selenium in C2221, uniaxially strained by -1% along [010] / rev-vdW-DF2 / longest distance from Se to its first shell of neighbours: 2.517 Å / mean transverse strain: 0.531 %
Ta2Se3 in P21/m, uniaxially strained by +1.5% along [100] / r2SCAN / longest distance from Se to its first shell of neighbours: 3.163 Å